Simulation summary

Q: What does PET-MAD (a learned potential) give for Si migration via Si³⁺–O–Si⁴⁺ at the Si(110)/SiO2 interface (model C, crossing 32, Si–O–Si bond angle 155°) under -4.0% strain?
A: The formation energy relative to the atom in crystalline Si is 4.76 eV and the migration barrier is 0.985 eV.